First-principles data

Crystal, Space group, Case, Theory, Remark, Result, experimental value
PtNiGeSi, P4mm, "(110) surface, 7.1 Å film", DFT-PBEsol, -, average nearest-neighbor distance 2.358 Å; distance between the top and bottom atomic planes of the slab 5.008 Å; shortest interatomic contact 2.290 Å, -
Ta5Si3, "Fmmm, no. 69", -, DFT-PBEsol, -, unit cell dimension a 9.192 Å; cell parameter along the b axis 9.201 Å; lattice constant c 11.81 Å, -
PdGa5, "I4/mcm, no. 140", -, PW91, doubtful, D(E) averaged from about 0.4 eV below to about 0.4 eV above E_F 0.248 states/eV per atom, -
TiGeSi, P21/c, "(010) surface, 7.3 Å film", DFT-PBEsol, -, vacuum work function 3.99 eV, -
SrCu2O3, Pmmn, "(100) surface, 6.0 Å film", DFT-PBE, -, VBM depth below vacuum 3.83 eV, -
AuBr, "P42/ncm, no. 138", "two-dimensional (2D) nanosheet, number of layers: 1", vdW-DF-cx, -, EA 3.60 eV, -
Mn3Ir(10-10) slab, "P63/mmc, no. 194", 4.4 Å thick, DFT-PBEsol, doubtful, D(E) averaged from about 0.2 eV below to about 0.2 eV above E_F 1.432 states/eV per atom, -
Ga2AlInS6, "R3, no. 146", -, PET-MAD-S 1.6 (machine-learned potential), -, polycrystalline transverse sound velocity 2.742 km/s; Debye temperature from elastic wave velocities 344.6 K, -
Li2TaNbO6, "R3, no. 146", "neutral point defect V_Li (site 1 of 2), calculated in a cell of 40 atoms", DFT-PBE, -, net spin magnetisation per cell 1 μB; largest on-site spin moment 0.076 μB, -
Sr2PbO4-type Cd2SnO4(010) slab, -, 10.0 Å thick, DFT-PBEsol, -, EA 5.30 eV, -
MgCdSn2O6, "R3, no. 146", "point defect In_Cd, 1 of 4 replaced", PET-OMat-S (machine-learned potential), -, substitutional energy -0.40 eV, -
MgCu2, "Fd-3m, no. 227", "neutral point defect Cu_Mg, calculated in a cell of 24 atoms", DFT-PBE, -, D(E) averaged from about 0.4 eV below to about 0.4 eV above E_F 0.367 states/eV per atom, -
Mo4S3Se4Te, "Pm, no. 6", "point defect As_Se (site 4 of 4), 1 of 8 replaced", r²SCAN+D3(BJ), -, unit cell dimension a 5.687 Å; cell parameter along the b axis 3.288 Å; lattice constant c 12.72 Å; average distance from the dopant site to its 3 nearest neighbors 2.523 Å; relative variation of the volume per atom -1.026 %, -
HfNbV2O8, "Pmmm, no. 47", -, PET-OMat-S (machine-learned potential), -, average volume per atom 11.6 Å³ per atom, -
InBi, F-43m, "(110) surface, 4.7 Å film", DFT (LDA), -, VBM depth below vacuum 4.65 eV, -
Sb2SeTe2, "R3m, no. 160", "two-dimensional (2D) nanosheet, number of layers: 1", r²SCAN+D3(BJ), -, cleavage energy E_cl 0.36 J m-2, -
CoPt3Al6, "P3m1, no. 156", -, DFT-PBEsol, -, D(E) averaged from about 0.4 eV below to about 0.4 eV above E_F 0.320 states/eV per atom, -
wurtzite GaAs(10-10) slab, -, 17.5 Å thick, DFT-r2SCAN, -, VBM depth below vacuum 5.08 eV, GaAs (F-43m): ionisation energy = 5.5 eV (sum of gap and electron affinity)
rock-salt HfN(001) slab, "Fm-3m, no. 225", 13.6 Å thick, r²SCAN+SOC, -, vacuum work function 2.18 eV, HfN (Fm-3m): work function = 3.7 eV
SnGe2O6, "C2/c, no. 15", "point defect Bi_Sn, 1 of 4 replaced", PBE+D3(BJ), -, calculated widest band gap in the vicinity of the Fermi level 1.826 eV; calculated highest occupied to lowest unoccupied eigenvalue gap 0.029 eV, -
Mn2Cu3(100) slab, "C2/m, no. 12", 11.0 Å thick, DFT-PBE, -, D(E) averaged from about 0.2 eV below to about 0.2 eV above E_F 0.776 states/eV per atom; DOS spin polarization near E_F -38.77 %; largest on-site spin moment 4.141 μB, -
zinc-blende SiGe, F-43m, "(110) surface, 5.9 Å film, hydrogen-capped", HSE06@PBE, -, EA 2.90 eV, -
CuPt-ordered InGaSb2(11-20) slab, -, 9.1 Å thick, PET-MAD-S 1.6+D3(BJ) (machine-learned potential), -, surface energy per unit area 0.59 J m-2, -
Ge3Si, "P3m1, no. 156", "point defect In_Ge (site 2 of 6), 1 of 24 replaced", DFT-PBE, -, substitutional energy 0.84 eV, -